| Formula | Space group | Theory | Heat of formation [eV atom⁻¹] |
|---|---|---|---|
| Tm5Pd2Tl | P4/mmm | r2SCAN meta-GGA | -0.6 |
| Y3S7 | Im-3m | r2SCAN meta-GGA | -1.4 |
| PrFeSi | P4/nmm | GGA-PBEsol | -0.6 |
| Y3PdAg2In3 | P-62m | BEEF-vdW | -0.5 |
| PtAg2 | P-3m1 | r2SCAN meta-GGA | -0.1 |
| Fe15Ge13 | R-3m | r2SCAN meta-GGA | 0.0 |
| Mg2Au3PaO6 | P6322 | r2SCAN meta-GGA | -2.1 |
| FeCo2Si6 | Immm | r2SCAN meta-GGA | -0.3 |
| CaInI3 | Cmcm | HSE06 hybrid DFT | -1.3 |
| CsCaAs | Pnma | r²SCAN+rVV10 | -1.0 |
| LiBe3AlO5 | P3m1 | r2SCAN meta-GGA | -3.0 |
| BaLu4Rh5 | P4/mmm | GGA-PBE | -0.7 |
| LiPbCl3 | R3c | r²SCAN+rVV10 | -1.7 |
| NbO2F | Pma2 | r²SCAN+D4 | -3.1 |
| Ir3Ga | Pm-3m | r2SCAN meta-GGA | -0.1 |
| HoThAl6 | P-6m2 | r2SCAN meta-GGA | -0.4 |
| YTaC2 | P4/nmm | r2SCAN meta-GGA | -0.5 |
| ErAl2 | P6/mmm | r2SCAN meta-GGA | -0.5 |
| Cs2PdPt2O4 | C2/m | r²SCAN+rVV10 | -0.9 |
| Ac2AsBr2 | P-3m1 | vdW-DF3-opt2 | -1.8 |
| PrRh3Ge7 | P4bm | r2SCAN meta-GGA | -0.4 |
| MgRhF6 | R-3 | r2SCAN meta-GGA | -2.5 |
| Ni2RuZnGa2 | P4/mmm | r2SCAN meta-GGA | -0.3 |
| HgZn3S4 | I-42m | r²SCAN+rVV10 | -0.8 |
| Li2Ba2Ge3 | Cmcm | GGA-PBE | -0.5 |
| ScNi3Ru3P4 | P-6m2 | r2SCAN meta-GGA | -0.7 |
| LaAlSi | I41md | r2SCAN meta-GGA | -0.7 |
| Si5O9Br2 | R3m | r2SCAN meta-GGA | -2.6 |
| Ca2Zr3S8 | R-3m | r2SCAN meta-GGA | -2.0 |
| LuNi4Sn | F-43m | GGA-PBE | -0.4 |
| PbMg(CO3)2 | R32 | r2SCAN meta-GGA | -1.8 |
| LaGeI | R-3m | vdW-DF-cx | -1.2 |